DFT results

Calculations on SnGe₄Te₅ in Cm with DFT (PBEsol) (remark: doubtful: the gap is so narrow that the bands may be inverted) yield an orientationally averaged effective hole mass (harmonic average) of 0.047 m₀.

Calculations on Na₃OCl in Pm3̄m (biaxially strained by -2% in the (111) plane) with PBEsol+D3(BJ) yield an orientationally averaged effective hole mass (harmonic average) of 1.563 m₀, an elastic strain energy of 3.365 meV per atom and a mean in-plane stress σ∥ (positive = tensile) of -1.554 GPa.